An In atom (with a share of the trapped electrons; neighbours O at 2.14, 2.15 and 2.35 Å; nearest metal Zn at 2.71 Å; 3.26 Å from the defect) at interstitial H (charge -1; as a hydroxyl; nearest metals Ga at 2.3 Å, Zn at 2.4 Å, In at 2.9 Å, Zn at 3.1 Å and In at 3.3 Å) in amorphous InGaZnO_x (In/Ga/Zn molar ratio 2/1/2) was studied in LAK on r2SCAN geometries (remark: such values missed their lab check, which had only other elements; a learned potential made the glass; the structure isn't a minimum in HSE06; metals trap two of the electrons, and in HSE06 such forms are almost never as stable as charge +1; includes a lasting rearrangement of the glass), where its ¹¹⁵In C_Q equals -432 MHz and its ηQ equals 0.29. Within HSE06 ΔSCF, a Si atom (bonded to 3 O at 1.62 to 1.63 Å and 1 Si at 2.60 Å; 1.3 Å from the defect's centre; 3.5 Å into the amorphous SiO2 from the interface) at an O vacancy (charge 0; 3.4 Å into the amorphous SiO2 from the interface) in a stack of interface model of monoclinic HfO2(001) on a-SiO2 (remark: atoms' shifts narrowly missed their lab check; one small model of the interface; the frozen core made Si's shifts 12% too large in test molecules) is found to have a Si 2p core-level shift with respect to the mean binding energy in the interior of a-SiO2 without the defect of -0.53 eV. Within RPBE//rev-vdW-DF2, the reaction MoO2(acac)2* → MoO2(acac)* + acac* on Mo(110) precovered with 4.6 H per nm² (1.75 nm² cell, acac: acetylacetonate) (remark: an adsorbed state may be short-lived; the barrier may be too high, as the path starts above the reactants' lowest state; only an estimate, as no saddle converged; further bonds break past the saddle) is found to have an activation barrier relative to the adsorbed reactant of 0.87 eV. Within harmonic transition-state theory on optB88-vdW//rev-vdW-DF2, the reaction Si2H6* → 2 SiH3* on Ru/Si-terminated CsCl-type RuSi(110) precovered with 2.1 tmm per nm² (0.97 nm² cell, tmm: trimethylenemethane) (remark: the same calculation in rev-vdW-DF2 missed its lab check on clean surfaces' barriers; an adsorbate has partly split; it may split as it lands) is found to have a decadic logarithm of the forward rate coefficient in s⁻¹ at 200 °C of 5.1, a decadic logarithm of the forward rate coefficient in s⁻¹ at 300 °C of 6.5 and a decadic logarithm of the forward rate coefficient in s⁻¹ at 400 °C of 7.6.